Calculated properties

underdense amorphous InGaZnO4 of density 4.75 g/cm³, O atom (bonded to 2 In and 1 Ga; 3.37 Å from the defect) at an O vacancy (charge +2; the missing O was bonded to 3 In; nearest metals In at 2.3 Å, In at 2.5 Å, In at 2.7 Å, Ga at 3.2 Å and Ga at 3.6 Å); HSE06 on r2SCAN geometries (remark: such values missed their lab check; a learned potential made the glass); ¹⁷O QCC (C_Q): 4.61 MHz